Simulation summary

DFT-LDA run on orthorhombic ordered Sn0.5Si0.5O2 [Pmn2_1], (100) surface plane, film thickness 5.9 Å finished: electron affinity = 6.3 eV
r2SCAN meta-GGA run on orthorhombic Cs2S3 [Cmc2_1], (100) surface plane, film thickness 11.4 Å finished: electron affinity = 2.5 eV
PBE+D3 run on monoclinic BiSb3SeTe5 [Cm], 2D form, 1-layer finished: electron affinity = 4.3 eV
WC run on rhombohedral ordered Ga0.2Al0.8P0.6As0.4 [R3m], (11-20) surface plane, film thickness 7.9 Å finished: electron affinity = 4.3 eV
LAK run on rhombohedral ordered Mg0.2Cd0.6Zn0.2Te [R3m], (11-20) surface plane, film thickness 4.5 Å finished: electron affinity = 3.1 eV
rSCAN run on orthorhombic ordered SnS1.5Se0.5 [Pmc2_1], 2D form, 1-layer (remark: doubtful) finished: electron affinity = 5.2 eV
PBE+D3(BJ) run on InP, (110) surface plane, film thickness 8.4 Å finished: electron affinity = 4.0 eV; vs observed: electron affinity 4.38 eV (single crystal, (110) face, photoelectric threshold minus gap)
DFT (PBE) run on orthorhombic ordered Si0.5Ge0.5 [Pmma], (100) surface plane, film thickness: 7.9 Å, termination: H finished: electron affinity = 3.3 eV
DFT-LDA run on rocksalt PbSe [Fm-3m], (001) surface plane, film thickness 6.2 Å finished: electron affinity = 3.5 eV; vs observed: PbSe (Fm-3m): electron affinity 4.2 eV
PBE+D4 run on fluorite-type SrF2, (111) surface plane, film thickness 13.3 Å finished: electron affinity = 1.2 eV
HSE06@PBE run on orthorhombic PbO [Pmn2_1], 2D form, 3 monolayers finished: electron affinity = 2.7 eV
DFT (PBEsol) run on cubic Na2PtH6 [Fm-3m], (111) surface plane, film thickness 12.5 Å finished: electron affinity = 2.1 eV